DFT results

We ran r2SCAN meta-GGA on Zr4BN3 in C2/m and found that its bulk modulus K is 234 GPa.

When WMg3N4 in Pmn21 is calculated with r2SCAN meta-GGA, the bulk modulus K is 130 GPa.

When TiCs2S3 in Cmcm is calculated with r²SCAN+rVV10, the bulk modulus K is 29 GPa.

When SrCaMgP2 in Cmc21 is calculated with r²SCAN+rVV10, the bulk modulus K is 50 GPa.

When GaMnRbF6 in Pnma is calculated with r2SCAN meta-GGA, the bulk modulus K is 44 GPa.

We ran r²SCAN+D4 on SiSeS in P21/c and found that its bulk modulus K is 16 GPa.

When ScBiS2 in C2/c is calculated with r²SCAN+rVV10, the bulk modulus K is 68 GPa.

We ran r2SCAN meta-GGA on TaTmC2 in R-3m and found that its bulk modulus K is 232 GPa.

When CrRb2S3 in C2/c is calculated with r²SCAN+rVV10, the bulk modulus K is 31 GPa.

When KLuZnTe3 in Cmcm is calculated with r²SCAN+rVV10, the bulk modulus K is 25 GPa.

When Ni4BaKP4 in Cmmm is calculated with r2SCAN meta-GGA, the bulk modulus K is 67 GPa.

When LiHg2AlSe4 in I-4 is calculated with r²SCAN+rVV10, the bulk modulus K is 47 GPa.

When Pd2Cu13 in P-1 is calculated with r2SCAN meta-GGA, the bulk modulus K is 166 GPa.

We ran r2SCAN meta-GGA on AlTiHf in P-3m1 and found that its bulk modulus K is 113 GPa.

We ran r2SCAN meta-GGA on InPd4As in Pnma and found that its bulk modulus K is 143 GPa.

We ran r2SCAN meta-GGA on Pd3NiSi4 in P21/m and found that its bulk modulus K is 167 GPa.

We ran r2SCAN meta-GGA on Ni13Fe3 in P4/mmm and found that its bulk modulus K is 212 GPa.

When V2SiO4 in Fd-3m is calculated with r2SCAN meta-GGA, the bulk modulus K is 207 GPa.

We ran DFT (PBEsol) on copper germanide in P63/mmc and found that its bulk modulus K is 149 GPa.

When Ba2InSe4 in P21/c is calculated with r²SCAN+rVV10, the bulk modulus K is 34 GPa.

When Ir2Ba5 in C2/c is calculated with r2SCAN meta-GGA, the bulk modulus K is 21 GPa.

We ran r2SCAN meta-GGA on Fe8VZr3 in R3m and found that its bulk modulus K is 140 GPa.

When NiCrP in Pnma is calculated with r2SCAN meta-GGA, the bulk modulus K is 172 GPa.

We ran r2SCAN meta-GGA on calcium magnesium silicide in Pnma and found that its bulk modulus K is 53 GPa.